Computed values

We ran r2SCAN+rVV10 on Cs<sub>4</sub>PoSe (P4/mmm) and found that its electron density-of-states effective mass is 0.33 m_e, its effective density of states in the conduction band at 300 K is 4.7e+18 cm^-3, its spacing of the two lowest CBs is 0.64 eV, its effective mass of holes is 3.2 m_e, its hole DOS mass m<sub>dh</sub> is 6.3 m_e and its 300 K effective density of valence-band states N<sub>V</sub> is 4e+20 cm^-3. We ran r²SCAN on Sc<sub>4</sub>Au<sub>3</sub>Al (R-3m) and found that its resistivity–mean free path product along the worst axis is 26.2 ×10⁻¹⁶ Ω m². When Sr<sub>3</sub>Pd<sub>3</sub>Sn (Cmcm) is calculated with r²SCAN, the average Bader volume of Sr is 20.8 Å^3, the average Bader volume of Pd is 30.0 Å^3 and the average Bader volume of Sn is 32.2 Å^3. We ran r²SCAN on Sr<sub>3</sub>Pt<sub>4</sub>Ga<sub>4</sub> (Immm) and found that its orbital-resolved DOS at E<sub>F</sub> for Sr 4d (eV⁻¹ per Sr atom) is 0.37, its orbital-resolved DOS at E<sub>F</sub> for Pt 5d (eV⁻¹ per Pt atom) is 0.28, its orbital-resolved DOS at E<sub>F</sub> for Ga 4s (eV⁻¹ per Ga atom) is 0.071 and its orbital-resolved DOS at E<sub>F</sub> for Ga 4p (eV⁻¹ per Ga atom) is 0.59. We ran r2SCAN+rVV10 on Cs<sub>2</sub>Li<sub>2</sub>BaBr<sub>6</sub> (C2/m) and found that its electron effective mass at 3° from the normal to the ab plane is 0.39 m_e and its electron effective mass perpendicular to that direction is 0.45 m_e. We ran r²SCAN on discandium carbide (P6<sub>3</sub>/mmc) and found that its site-averaged Sc spin moment (incl. induced contributions) is 0.13 μB. We ran r2SCAN shifted to the HSE06 gap on silver bismuth sulphide (I4<sub>1</sub>/amd) and found that its calculated absorption edge offset above E<sub>g</sub> is 0.04 eV, its lowest photon energy with direct absorption coefficient α<sub>dir</sub> ≥ 10 μm⁻¹ is 0.99 eV, its direct absorption coefficient at 589 nm is 32 per μm and its ideal solar conversion efficiency of a 0.5 micron thick PV cell without phonon-assisted absorption is 26.3 %. When Hf4GaAlC2 (P-6m2) is calculated with r²SCAN, the avg. Bader charge (Hf) is 1.63 e, the avg. Bader charge (Ga) is -1.09 e, the avg. Bader charge (Al) is -0.90 e and the avg. Bader charge (C) is -2.26 e. We ran r²SCAN on KZrF<sub>5</sub>·H<sub>2</sub>O (P2<sub>1</sub>/c) and found that its number of 1s electrons per hydrogen atom in filled states is 0.3, its centre of gravity of the occupied H 1s states with respect to the top of the valence band is -5.75 eV, its number of 2p electrons per fluorine atom in filled states is 5.6 and its centre of gravity of the occupied F 2p states with respect to the top of the valence band is -1.61 eV. We ran r²SCAN on NiRhCu (P21/m) and found that its resistivity–mean free path product along the worst axis is 9.44 ×10⁻¹⁶ Ω m² and its current spin polarization is 6 %. When C<sub>5</sub>H<sub>8</sub>N<sub>10</sub> (P2<sub>1</sub>) is calculated with r2SCAN+rVV10, the electron density-of-states effective mass is 12 m_e, the effective density of states in the conduction band at 300 K is 1e+21 cm^-3, the spacing of the two lowest CBs is 0.00 eV, the effective mass of holes is 46 m_e, the hole DOS mass m<sub>dh</sub> is 20 m_e and the 300 K effective density of valence-band states N<sub>V</sub> is 2.3e+21 cm^-3. We ran r2SCAN+rVV10 on Na<sub>2</sub>Tl<sub>3</sub>InI<sub>6</sub> (C2/m) and found that its main component V<sub>zz</sub> of the EFG tensor at Na is -0.147 ×10²¹ V/m², its EFG asymmetry parameter η at the Na site is 0.59, its magnitude of the Na quadrupole coupling constant is 0.369 MHz, its highest Na NQR frequency is 0.195 MHz, its main component V<sub>zz</sub> of the EFG tensor at In is 1.78 ×10²¹ V/m² and its EFG asymmetry parameter η at the In site is 0.31. When V<sub>3</sub>Mo<sub>7</sub> (C2/m) is calculated with r²SCAN, the cell volume per atom is 14.9 Å^3/atom. When Fe2CoRh (P4/mmm) is calculated with r²SCAN, the magnetic moment at the Fe site is 3.26 μB, the magnetic moment at the Co site is 1.99 μB and the magnetic moment at the Rh site is 1.01 μB. We ran r2SCAN+rVV10 on Rb<sub>2</sub>PbI<sub>2</sub>F<sub>2</sub> (I4/mmm) and found that its m<sub>e</sub>* is 0.82 m_e. We ran r²SCAN on Sc<sub>2</sub>AgSn<sub>3</sub> (C2/c) and found that its number of 3d electrons per scandium atom in filled states is 1.9, its Sc 3d-band center vs. E<sub>F</sub> (occupied states) is -1.64 eV, its number of 4d electrons per silver atom in filled states is 9.8, its Ag 4d-band center vs. E<sub>F</sub> (occupied states) is -5.09 eV, its number of 5s electrons per tin atom in filled states is 1.5 and its Sn 5s-band center vs. E<sub>F</sub> (occupied states) is -7.37 eV.